1. germanium-doped R3m InGaZnO₄ with a dopant concentration of 3.1×10²¹ cm⁻³ (25% of the zinc sites), crystal with Ga and Zn in separate layers, periodic array of neutral dopants, at the undoped r2SCAN lattice, site symmetry m, no spin-orbit coupling: TASK on r2SCAN geometries (remark: not checked against measurements; the host is distorted throughout the cell; the valence band edge is ill-defined) calculated mean energy of the Ge s level in the gap (above the valence band edge) 1.63 eV, calculated bottom of the Ge s level in the gap (above the valence band edge) 1.27 eV, calculated top of the Ge s level in the gap (above the valence band edge) 1.80 eV, filling of the Ge s level in the gap 100 %, share on Ge of the Ge s level in the gap 33 %
2. freestanding (100)-oriented ZrO₂ thin film 6 cation layers thick, cut from the ferroelectric orthorhombic Pca2_1 phase, polar axis c, 1×2 cell, bare, doped with 1 Ca for Zr and 1 O vacancy per 51 Å² cell, dopants in the outermost cation layer: r2SCAN+rVV10 (remark: not checked against measurements; the doped film is only metastable) mean effective coordination number of Ca 3.8, mean bond length of Ca 2.261 Å, mean Bader charge of Ca 1.60 e, shortest distance from Ca to O vacancy 2.52 Å, mean change in the bond vectors far from the dopants 0.06 Å
3. W₂N in I4₁/amd, no. 141, Mn-for-N substitution (MnN): RPBE on r2SCAN geometries (remark: not checked against measurements; the host's order may not be its lowest) solution energy (against bulk Mn and N2) 3.97 eV
4. CH3Br adsorbed on Si/Ti-terminated C54-TiSi2(131) (axes a < b < c): detailed balance with unit sticking on optB88-vdW//rev-vdW-DF2 (remark: the same calculation in rev-vdW-DF2 missed its lab check on binding energies) log10 of the desorption rate constant in s⁻¹ (200 °C) 4.9, log10 of the desorption rate constant in s⁻¹ (300 °C) 6.6, log10 of the desorption rate constant in s⁻¹ (400 °C) 7.8
5. amorphous 2:1:3 indium-gallium-zinc oxide, Zn atom (bonded to 4 O; to 5 O without the defect; 3.98 Å from the defect) at an O vacancy holding two H (charge 0; as two H on metals; the missing O was bonded to 1 Ga and 3 Zn; nearest metals Zn at 1.9 Å, Zn at 2.0 Å, Zn at 2.5 Å, Ga at 3.2 Å and Zn at 3.3 Å): HSE06 on r2SCAN geometries (remark: such values missed their lab check; a learned potential made the glass) quadrupole coupling C_Q of ⁶⁷Zn -19.5 MHz
6. Mg on Ga's site with added H near the interface of Al2O3 on GaN(0001), 3.5 Å into the GaN from interface 1, the Ga face, (0001), of GaN against Al2O3: DFT-HSE06 (remark: one site in one model; its depth differs with its charge; not checked against measurements) passivation reaction energy (negative if exothermic) exchanging atoms with H2 molecules (Fermi level at mid-gap of GaN) -0.61 eV
7. InF3(01-12), ligand transfer F* + TiCl4 → Cl* + TiFCl3, which hands Cl to a top In atom (originally bonded to 6 F; already with 2 Cl in place of as many F), 1.17 nm² cell: r2SCAN+rVV10 (remark: this method missed its lab check on barriers; a lower path may exist; no saddle was found; the ligand ends on another atom) activation barrier (from the adsorbed state) 1.74 eV
8. reaction Ir(EtCp)(cod)* + O* → Ir(cyclo[C(CHCH3)CHCHCHCH])(cod)* + OH* on Ir(211), cod: 1,5-cyclooctadiene: harmonic transition-state theory on rev-vdW-DF2 (remark: this method missed its lab check on barriers; an adsorbate's ring lies on the surface, and has nearly left its metal; a lower path, on which other bonds change too, may exist; the barrier may be far too high, as the path may not begin at the reactant's lowest pose) log10 of the forward rate constant in s⁻¹ (200 °C, per site at unit coverages) -4.5, log10 of the forward rate constant in s⁻¹ (300 °C, per site at unit coverages) -1.3, log10 of the forward rate constant in s⁻¹ (400 °C, per site at unit coverages) 0.9, log10 of the backward rate constant in s⁻¹ (300 °C, per site at unit coverages) -9.3
9. reactant complex (RC) for SnCl₄ + (CH₃)₂NNH₂ → Sn(CH₃N(CH₃)NH)Cl₃ + HCl (protolysis, gas phase), singlet: ωB97M-V//ωB97X-D3(BJ) (remark: not checked against measurements) enthalpy at 298 K relative to the separated reactants -79.4 kJ/mol
10. MgZnO2 (Pmc21) with Si on 12.5% of the Zn sites (2.6×10²¹ cm⁻³), ordered alloy, periodic array of neutral dopants, at the undoped r2SCAN lattice, site symmetry m, no spin-orbit coupling: HSE06 on r2SCAN geometries (remark: not checked against measurements; the host is distorted throughout the cell) band velocity relative to the undoped band's (corrected for the array's band folding, conduction band, at the level that one electron per dopant would reach) 0.76, spectral weight kept by the unfolded band (conduction band, at the level that one electron per dopant would reach) 64 %, share of the band on Si (conduction band, at the level that one electron per dopant would reach) 2.8 %, share of the band on the replaced atom before doping (conduction band, at the level that one electron per dopant would reach) 3.9 %
11. initially clean Mo(100) with 2.5 F atoms added per nm², recoil ejection of F from the surface, kick along the outward normal to the F atom, which has 2 F-Mo bonds to the surface and is outermost, 0.79 nm² cell at 0 K, one trajectory after a recoil of 5.9 eV: r2SCAN molecular dynamics (remark: the fragment may still share charge with the slab where its flight was stopped) kinetic energy of the F along the normal (at 7.17 fs) 4.90 eV, kinetic energy of the F along the normal (at 15.37 fs) 3.51 eV, kinetic energy of the F along the normal (at 23.37 fs) 2.61 eV, kinetic energy of the F along the normal (at 34.65 fs) 1.86 eV, kinetic energy of the F along the normal (at 47.72 fs) 1.50 eV
12. reaction Ni(iPr-dad)* → Ni* + iPr-dad* on Ni/Si-terminated NiSi(111), iPr-dad: 1,4-diisopropyl-1,4-diazabutadiene: harmonic transition-state theory on rev-vdW-DF2 (remark: this method missed its lab check on barriers; the surface itself rearranges; the saddle has no imaginary mode on a rigid slab) log10 of the backward rate constant in s⁻¹ (300 °C, per site at unit coverages) 0.3